With PET-MAD, by classical dynamics, we obtain for cubic GeTe (space group Fm-3m) (temperature: 1200) a mean linear thermal expansion coefficient from 300 to 1200 K by molecular dynamics with a universal interatomic potential of 25.6 ppm/K.